{"compound": "gas-phase addition Mo((CH3)3CN)2Cl2 + NH3 → Mo((CH3)3CNH)((CH3)3CN)(NH2)Cl2", "method": "ωB97X-D3(BJ)", "q(Mo) (Hirshfeld, product) [e]": 0.75}